Calculated properties

## SnGeSeTe (R3m), at 1.5 GPa
HSE06 hybrid DFT results
computed band gap: 0.56 eV

## WSnS₂Te₂ (No. 5)
DFT (PBEsol) results
lowest zone-center optical phonon frequency (negative if imaginary): 22.75 cm-1

## GaGeSb (R-3m)
DFT (PBEsol) results
Debye temperature derived from elastic moduli: 259.9 K

## ZrSi4C5 (I-4), on the lattice of TiSi4C5
GFN1-xTB (tight binding) results
computed minimum vertical band gap: 1.709 eV

## CaMg5N4 (C2)
r2SCAN meta-GGA results
volume: 12.9 A^3/atom

## Pb₅C₄Ge (No. 82)
r2SCAN meta-GGA results
volume: 20.9 A^3/atom

## spinel Hf₃N₄
DFT (PBEsol) results
remark: doubtful
one-third of the trace of the high-frequency dielectric tensor: 9.500
static refractive index n(0) averaged over directions: 3.082

## CsRbAu₂O₄ (No. 38), 3 GPa
SevenNet-0 (machine-learned potential) results
remark: without LO-TO splitting
maximum zone-center phonon frequency (no LO-TO splitting): 556 cm-1

## SrNi₄O₈ (No. 166)
MACE-MPA-0 (machine-learned potential) results
lowest zone-center optical phonon frequency (negative if imaginary): 79.81 cm-1

## TiNiGe (No. 129)
DFT (PBEsol) results
bulk modulus: 165 GPa

## NbAg (No. 129)
r2SCAN meta-GGA results
remark: doubtful
mean Fermi velocity ⟨vF⟩: 5.257 10⁵ m/s

## BaIn₂ (No. 227)
HSE06 hybrid DFT results
electronic density of states near the Fermi level (within about 0.2 eV): 0.476 states/eV per atom

## LaPtBiO₆ (No. 149)
r2SCAN meta-GGA results
lowest zone-center optical phonon frequency (negative if imaginary): 96.08 cm-1

## TiSiC₂ (No. 31)
r2SCAN meta-GGA results
volume: 11.7 A^3/atom

## VNi₈ (No. 139)
r2SCAN meta-GGA results
net spin moment: 0.32 μ_B/atom

## TiMo₂Ru (No. 139)
GAM results
E_form: -0.19 eV atom⁻¹

## TiCoAl (No. 107), uniaxially strained by -1.5% along [001], zero transverse strain
r2SCAN meta-GGA results
in-plane ρλ product: 12.27 10⁻¹⁶ Ω m²
ρλ along the c-axis: 14.19 10⁻¹⁶ Ω m²

## NaGaPbO₄ (No. 82)
DFT (PBEsol) results
remark: without LO-TO splitting
maximum zone-center phonon frequency (no LO-TO splitting): 669 cm-1

## ordered Zn₀.₂Hg₀.₈Se (No. 82)
DFT-LDA results
remark: doubtful: it includes the strain energy of another functional's geometry
E_form: -0.29 eV atom⁻¹

## MnGaAl (No. 131)
DFT (PBEsol) results
aggregate shear-wave velocity VS: 3.739 km s⁻¹
Debye temperature derived from elastic moduli: 495.3 K

## FePtNi (No. 107), (110) biaxial strain, ε = +1.6%
DFT (PBEsol) results
net spin moment: 1.25 μ_B/atom

## LaAsO₄ (No. 141)
SevenNet-0 (machine-learned potential) results
volume: 15.4 A^3/atom

## Ca₃Al₂Te₆ (No. 146)
r2SCAN meta-GGA results
remark: without LO-TO splitting
maximum zone-center phonon frequency (no LO-TO splitting): 332 cm-1

## AuAgCu₂ (No. 123)
LAK results
volume: 15.7 A^3/atom

## Sr₂YInAg₂Se₆ (No. 8)
r2SCAN meta-GGA results
bulk modulus: 54 GPa

## AlCo₃Ge₂ (No. 191)
HSE03 results
net spin moment: 0.23 μ_B/atom

## GeSiC2 (R3m)
r2SCAN meta-GGA results
Debye temperature derived from elastic moduli: 913.3 K

## Ca₅MgSe₆ (No. 8)
DFT (PBEsol) results
GH: 5.38 GPa
VRH-averaged elastic modulus E: 15.39 GPa
maximum zone-centre phonon frequency ω_max of the modelled cell: 256.3 cm-1
enthalpy of mixing ΔH_mix from the F4̄3m end members MgSe and CaSe: 11.39 meV atom⁻¹
Voigt-Reuss-Hill Poisson ratio ν_VRH: 0.429
polycrystalline longitudinal sound velocity: 3.846 km s⁻¹

## Mg2Cd3Se3S2 (Cm)
DFT (PBEsol) results
one-third of the trace of the high-frequency dielectric tensor: 5.893
static refractive index n(0) averaged over directions: 2.427

## Pb₂MgSnTe₄ (No. 160), (112̄0) biaxial strain, ε = +1%
r2SCAN meta-GGA results
volume: 32.5 A^3/atom

## TiVNb₂N₂ (No. 44)
r2SCAN+SOC results
volume: 12.8 A^3/atom

## YPdAs (F-43m)
PET-OMAD-S+D3(BJ) (machine-learned potential) results
E_form: -1.11 eV atom⁻¹